Computed values

Within DFT (r2SCAN), TiMnNi2Ir2Al2 (P-4m2) is found to have a volume of 13.3 Å3/atom. Nb5B2As (I4/mcm) was studied in DFT (r2SCAN), where its unscreened Drude plasma energy equals 3.21 eV, its lowest plasmon frequency equals 21.73 eV, its solar absorptivity of the opaque material equals 44 %, its visible light transmittance of a 10 nm film equals 21 %, its width of the photon-energy range with hyperbolic dispersion equals 0.00 eV and its avg. Im ε_inter for λ from 800 to 2500 nm equals 41.